DFT results

Calculations on an O atom (bonded to 2 In, 1 Ga and 1 Zn; 3.32 Å from the defect) at interstitial H (charge -1; as a hydroxyl; nearest metals Ga at 2.5 Å, In at 2.6 Å, In at 2.9 Å, Ga at 2.9 Å and In at 3.0 Å) in low-density amorphous InGaZnO4 (5.24 g/cm³) with LAK on r²SCAN geometries (remark: such values missed their lab check; a learned potential made the glass; metals trap two of the electrons, and in HSE06 such forms are almost never as stable as charge +1; includes a lasting rearrangement of the glass) yield a quadrupole coupling C_Q of ¹⁷O of 2.13 MHz.